Simulation summary

Nb3Li2NaO6 (#8); MACE-MPA-0 (machine-learned potential); G_VRH 71.01 GPa; E_Hill 184.6 GPa; highest Γ-point phonon frequency of the simulation cell 542.9 cm^-1; E_mix (ref. LiNbO2 and NaNbO2, both R3m) 19.17 meV atom⁻¹; isotropic Poisson ratio (VRH) 0.300; polycrystalline longitudinal sound velocity 6.795 km s⁻¹
GeBiTe3 (#148), in the SiBiTe3 lattice; HSE06+D3(BJ); computed energy band gap 0.70 eV
ScY2P (R-3m); PBEsol; cell volume per atom 26.5 A^3/atom
PdTeIBr (#11); rVV10; cell volume per atom 29.5 A^3/atom
Na2SrSnCl6 (R3); HSE06+BSE; E_b^exc of the direct-exciton ground state 0.887 eV; optical gap (lowest bright exciton) 3.828 eV; BSE refractive index at 589 nm 2.024
ordered ScSe0.5Te0.5 (#166); r2SCAN; ρ(300 K) 72.5 uOhm cm
AlAg2Ca2 (#71); HSE06; cell volume per atom 24.6 A^3/atom
cinnabar (mercuric sulfide); LDA; enthalpy of formation -0.28 eV/atom; vs measured: formation enthalpy -58.2 kJ/mol (298 K, red form)
InTaSe2 (#187); SCAN+rVV10; enthalpy of formation -0.68 eV/atom
InGaPSb (Pmm2); HSE12s; computed energy band gap 0.60 eV
InWHf2 (#123); HSE06; C13 102.2 GPa; C33 174.1 GPa; C44 74.79 GPa; isotropic Poisson ratio (VRH) 0.290; polycrystalline longitudinal sound velocity 4.102 km s⁻¹; polycrystalline transverse sound velocity 2.230 km s⁻¹
MgSrO2 (#152), in the BaMgO2 lattice; r2SCAN+D3(BJ)-ATM; computed energy band gap 3.45 eV
Nb5TaS6 (#162); r2SCAN+SOC; density of electronic states g(E) within roughly 0.4 eV on either side of the Fermi level 0.594 states/eV per atom
barium titanium oxide (#20); evGW0@r2SCAN; computed lowest direct band-gap energy E_dir 4.076 eV; vs measured: BaTiO3 (tetragonal, P4mm): smallest direct gap 3.13 eV (single crystal, 298 K, from k^2 extrapolation, optical absorption edge)
AlBPSb (#156), biaxial ε_∥ = -1%, (0001) plane; r2SCAN+D3(BJ); E_strain 3.089 meV atom⁻¹; average in-plane stress (tensile positive) -2.433 GPa
GaAgGeSe4 (#82), +2.4% strain applied along the [100] axis; WC; computed energy band gap 0.97 eV; vs measured: unstrained GaAgGeSe4 (tetragonal): band gap 2.27 eV